{"formula": "wurtzite GaN", "case": "F_i, charge -1, atom: Ga with 4 N at 1.97 to 2.02 Å and 1 F at 1.98 Å, 2.0 Å from the defect", "xc": "r²SCAN", "ground-state Bader charge of Ga [e]": 1.69, "change in Ga Bader charge relative to the perfect crystal [e]": 0.08}
{"formula": "β-Ga2O3", "case": "F_O-H_i complex, charge 0, on the O site with 3 Ga at 1.84 to 1.94 Å, atom: Ga with 1 H at 1.61 Å, 3 O at 1.86 to 1.89 Å and 1 F at 2.08 Å, 1.6 Å from the defect", "xc": "r²SCAN", "ground-state Bader charge of Ga [e]": 1.81, "change in Ga Bader charge relative to the perfect crystal [e]": -0.10}
{"formula": "monoclinic ZnGaInO4", "sg": "P2/m", "case": "F_i-H_i complex, Ga and Zn ordered in rows, charge 0", "xc": "r²SCAN", "net atomic charge from Bader analysis for one Ga atom 4.7 Å from the center of the defect [e]": 1.91, "net atomic charge from Bader analysis for one O atom 5.1 Å from the center of the defect [e]": -1.31, "net atomic charge from Bader analysis for one O atom 5.3 Å from the center of the defect [e]": -1.31}
{"formula": "cubic GaAs", "case": "O_As-H_i complex, charge 0", "xc": "r²SCAN", "Ga Bader charge (mean of 2 atoms, 2.2 Å from defect centre) [e]": 0.92, "net atomic charge from Bader analysis for one Ga atom 2.3 Å from the center of the defect [e]": 0.92, "net atomic charge from Bader analysis for one Ga atom 2.6 Å from the center of the defect [e]": 0.70, "As Bader charge (mean of 4 atoms, 3.8 Å from defect centre) [e]": -0.67, "As Bader charge (mean of 3 atoms, 4.0 Å from defect centre) [e]": -0.67, "As Bader charge (mean of 3 atoms, 4.1 Å from defect centre) [e]": -0.66}